Calculated properties

SevenNet-l3i5 (machine-learned potential) run on Cr3SnGe2 (P6/mmm) finished: wavenumber of the lowest-lying optical phonon at the Brillouin zone centre (negative if imaginary) = 51.26 1/cm
OFR2 run on CdY2ScC (P4/mmm) finished: theoretical band-gap energy = 0.00 eV
DFT-HSE06 run on HfPtZn (Cmcm) (remark: without LO-TO splitting) finished: highest phonon wavenumber at q = 0 (without LO–TO splitting) = 222 1/cm
SevenNet-l3i5 (machine-learned potential) run on AuBiF4 (I41/amd) finished: wavenumber of the lowest-lying optical phonon at the Brillouin zone centre (negative if imaginary) = -54.96 1/cm
DFT-PBEsol run on Ti3W3Al2C4 (P-3m1) finished: atomic volume = 12.3 Å³/atom
DFT-r2SCAN run on NbMo2 (Fd-3m) (remark: doubtful) finished: electronic mean free path ℓ at room temperature = 0.982 nm
DFT (LDA) run on ordered AlSnSe1.5S0.5 (Fmm2), -3% uniaxial strain along [010] finished: mean density of states in a window of roughly ±0.2 eV centred on EF = 0.233 states/eV per atom, strain energy = 2.909 meV/atom, uniaxial stress (+ tensile, − compressive) = -1.414 GPa
MACE-MPA-0 (machine-learned potential) run on ZrCu6Al (P4/mmm) finished: wavenumber of the lowest-lying optical phonon at the Brillouin zone centre (negative if imaginary) = 67.68 1/cm